First-principles data

Q: What does HSE06 + spin-orbit coupling give for the AlAs/HgZnSe (Hg content 25%) heterojunction on Ge(110) (remark: this method failed a lab check: barrier for electrons)?
A: The electron barrier from the first layer into the second is -0.681 eV.

Task: estimate the HSE06 + spin-orbit coupling result for GaN/In0.3125Al0.6875N on GaN(10−10).
Answer: electron barrier from the first layer into the second -0.186 eV and theoretical first layer's gap 3.222 eV

Q: What does HSE06 + spin-orbit coupling give for the AlGaN (Al content 18.75%)/AlGaN (Al content 31.25%) heterojunction on Al$_{0.1875}$Ga$_{0.8125}$N(0001)?
A: The electron barrier from the first layer into the second is 0.132 eV, the theoretical first layer's gap is 3.603 eV and the theoretical second layer's gap is 3.855 eV.

Q: What does HSE06 + spin-orbit coupling give for the In$_{0.125}$Al$_{0.875}$As$_{0.75}$P$_{0.25}$/InGaP (In content 50%) heterojunction on GaAs(001)?
A: The electron barrier from the first layer into the second is 0.042 eV, the hole barrier from the first layer into the second is -0.065 eV, the theoretical first layer's gap is 1.963 eV and the theoretical second layer's gap is 1.940 eV.

Task: estimate the a dielectric-dependent hybrid + spin-orbit coupling result for the BaZr$_{0.75}$Hf$_{0.25}$O$_{3}$/Sr$_{0.5}$Pb$_{0.5}$HfO$_{3}$ heterojunction on BaZr$_{0.75}$Hf$_{0.25}$O$_{3}$(001) (remark: this method failed a lab check: barrier for electrons).
Answer: electron barrier from the first layer into the second 0.073 eV

Task: estimate the HSE06 + spin-orbit coupling result for Hg0.5625Mg0.4375S/MgS0.9375Se0.0625 on Zn0.3125Cd0.6875S(001).
Answer: electron barrier from the first layer into the second 1.654 eV, hole barrier from the first layer into the second 0.879 eV, theoretical first layer's gap 1.777 eV and theoretical second layer's gap 4.311 eV

Q: What does HSE06 + spin-orbit coupling give for the In$_{0.1875}$Al$_{0.5}$Ga$_{0.3125}$As/AlGaP (Al content 81.25%) heterojunction on GaAs(001)?
A: The electron barrier from the first layer into the second is -0.497 eV, the hole barrier from the first layer into the second is 0.576 eV, the theoretical first layer's gap is 1.775 eV and the theoretical second layer's gap is 1.853 eV.

Task: estimate the HSE06 + spin-orbit coupling result for the GaAsSb (Sb content 18.75%)/In$_{0.0625}$Al$_{0.875}$Ga$_{0.0625}$As heterojunction on GaAs(001).
Answer: electron barrier from the first layer into the second 0.133 eV, hole barrier from the first layer into the second 0.794 eV, theoretical first layer's gap 0.989 eV and theoretical second layer's gap 1.917 eV

Task: estimate the a dielectric-dependent hybrid + spin-orbit coupling result for BiScO3/SrHfO3 on SrHfO3(001) (remark: this method failed a lab check: barrier for electrons).
Answer: electron barrier from the first layer into the second 1.878 eV

Task: estimate the HSE06 + spin-orbit coupling result for the AlGaN (Al content 25%)/AlGaN (Al content 87.5%) heterojunction on AlN(0001).
Answer: electron barrier from the first layer into the second 0.877 eV, theoretical first layer's gap 3.856 eV and theoretical second layer's gap 5.327 eV

Task: estimate the HSE06 + spin-orbit coupling result for Ge/Ge0.875Sn0.125 on Ge(110).
Answer: electron barrier from the first layer into the second -0.185 eV, hole barrier from the first layer into the second -0.266 eV, theoretical first layer's gap 0.716 eV and theoretical second layer's gap 0.266 eV

Task: estimate the HSE06 + spin-orbit coupling result for the In$_{0.9375}$Al$_{0.0625}$As$_{0.5625}$P$_{0.4375}$/InAsP (P content 56.25%) heterojunction on InP(001).
Answer: electron barrier from the first layer into the second -0.027 eV, hole barrier from the first layer into the second 0.031 eV, theoretical first layer's gap 0.893 eV and theoretical second layer's gap 0.896 eV

Q: What does a dielectric-dependent hybrid + spin-orbit coupling give for β-Al0.25Ga1.75O3/β-Al0.75In0.5Ga0.75O3 on β-Al0.25Ga1.75O3(001)?
A: The electron barrier from the first layer into the second is -0.162 eV, the theoretical first layer's gap is 5.297 eV and the theoretical second layer's gap is 4.993 eV.

Task: estimate the HSE06 + spin-orbit coupling result for the Ge/Al$_{0.6875}$Ga$_{0.3125}$P$_{0.875}$Sb$_{0.125}$ heterojunction on Ge(110) (remark: this method failed a lab check: barrier for electrons).
Answer: electron barrier from the first layer into the second -0.060 eV

Task: estimate the a dielectric-dependent hybrid + spin-orbit coupling result for the LaAl$_{0.5}$Y$_{0.5}$O$_{3}$/KNbO$_{3}$ heterojunction on KNbO$_{3}$(001) (remark: this method failed a lab check: barrier for electrons).
Answer: electron barrier from the first layer into the second -3.693 eV

Q: What does HSE06 + spin-orbit coupling give for In0.375Al0.625Sb/AlSb on In0.3125Ga0.6875Sb(001)?
A: The electron barrier from the first layer into the second is -0.027 eV, the hole barrier from the first layer into the second is 0.179 eV, the theoretical first layer's gap is 1.256 eV and the theoretical second layer's gap is 1.408 eV.

Task: estimate the HSE06 + spin-orbit coupling result for the GaAsP (P content 6.25%)/GaAsP (P content 43.75%) heterojunction on GaAs$_{0.5625}$P$_{0.4375}$(001).
Answer: electron barrier from the first layer into the second 0.222 eV, hole barrier from the first layer into the second 0.241 eV, theoretical first layer's gap 1.461 eV and theoretical second layer's gap 1.924 eV

Task: estimate the a dielectric-dependent hybrid + spin-orbit coupling result for La0.5Bi0.5Sc0.5Y0.5O3/BiScO3 on La0.5Bi0.5Sc0.5Y0.5O3(001) (remark: this method failed a lab check: barrier for electrons).
Answer: electron barrier from the first layer into the second -0.521 eV

Q: What does HSE06 + spin-orbit coupling give for ZnS0.1875Te0.8125/Zn0.5625Cd0.4375Te on GaSb(001)?
A: The electron barrier from the first layer into the second is -0.056 eV, the hole barrier from the first layer into the second is -0.122 eV, the theoretical first layer's gap is 1.760 eV and the theoretical second layer's gap is 1.581 eV.

Task: estimate the HSE06 + spin-orbit coupling result for In0.125Al0.3125Ga0.5625N/GaN on GaN(0001).
Answer: electron barrier from the first layer into the second -0.007 eV, theoretical first layer's gap 3.241 eV and theoretical second layer's gap 3.223 eV

Task: estimate the HSE06 + spin-orbit coupling result for the InP/In$_{0.875}$Ga$_{0.125}$As$_{0.6875}$P$_{0.3125}$ heterojunction on InP(001).
Answer: electron barrier from the first layer into the second -0.315 eV, hole barrier from the first layer into the second -0.401 eV, theoretical first layer's gap 1.384 eV and theoretical second layer's gap 0.668 eV

Task: estimate the a dielectric-dependent hybrid + spin-orbit coupling result for Sr0.5Ca0.5Zr0.75Ti0.25O3/Ba0.5Sr0.5TiO3 on Sr0.5Ca0.5Zr0.75Ti0.25O3(001) (remark: this method failed a lab check: barrier for electrons).
Answer: electron barrier from the first layer into the second -0.997 eV

Task: estimate the HSE06 + spin-orbit coupling result for the InGaAs (In content 31.25%)/InAlAs (In content 87.5%) heterojunction on InP(001).
Answer: electron barrier from the first layer into the second -0.019 eV, hole barrier from the first layer into the second 0.030 eV, theoretical first layer's gap 0.589 eV and theoretical second layer's gap 0.600 eV

Task: estimate the HSE06 + spin-orbit coupling result for Al0.125Ga0.875N/Al0.5Ga0.5N on GaN(0001).
Answer: electron barrier from the first layer into the second 0.426 eV, theoretical first layer's gap 3.466 eV and theoretical second layer's gap 4.121 eV

Q: What does a dielectric-dependent hybrid + spin-orbit coupling give for LaYO3/Ba0.5Pb0.5HfO3 on Ba0.5Pb0.5HfO3(001) (remark: this method failed a lab check: barrier for electrons)?
A: The electron barrier from the first layer into the second is -2.155 eV.

Q: What does a dielectric-dependent hybrid + spin-orbit coupling give for PbTiO3/KTaO3 on PbTiO3(001) (remark: this method failed a lab check: barrier for electrons)?
A: The electron barrier from the first layer into the second is 0.113 eV.

Task: estimate the HSE06 + spin-orbit coupling result for the GaSb/MgSTe (Te content 75%) heterojunction on GaSb(110) (remark: this method failed a lab check: barrier for electrons).
Answer: electron barrier from the first layer into the second 0.594 eV

Q: What does HSE06 + spin-orbit coupling give for the InGaAs (In content 43.75%)/InAsP (P content 81.25%) heterojunction on InP(001)?
A: The electron barrier from the first layer into the second is 0.208 eV, the hole barrier from the first layer into the second is 0.331 eV, the theoretical first layer's gap is 0.627 eV and the theoretical second layer's gap is 1.166 eV.

Task: estimate the a dielectric-dependent hybrid + spin-orbit coupling result for SrSnO3/BiScO3 on SrSnO3(001) (remark: this method failed a lab check: barrier for electrons).
Answer: electron barrier from the first layer into the second 0.547 eV

Task: estimate the HSE06 + spin-orbit coupling result for the InAlP (In content 93.75%)/InAlP (In content 75%) heterojunction on InP(001).
Answer: electron barrier from the first layer into the second 0.248 eV, hole barrier from the first layer into the second 0.028 eV, theoretical first layer's gap 1.483 eV and theoretical second layer's gap 1.759 eV

Task: estimate the HSE06 + spin-orbit coupling result for AlAs0.5P0.5/GaAs0.875P0.125 on GaAs0.6875P0.3125(001).
Answer: electron barrier from the first layer into the second 0.272 eV, hole barrier from the first layer into the second -0.801 eV, theoretical first layer's gap 2.031 eV and theoretical second layer's gap 1.502 eV

Q: What does HSE06 + spin-orbit coupling give for the InAlP (In content 62.5%)/InP heterojunction on InP(110)?
A: The electron barrier from the first layer into the second is -0.319 eV, the hole barrier from the first layer into the second is -0.069 eV, the theoretical first layer's gap is 1.772 eV and the theoretical second layer's gap is 1.384 eV.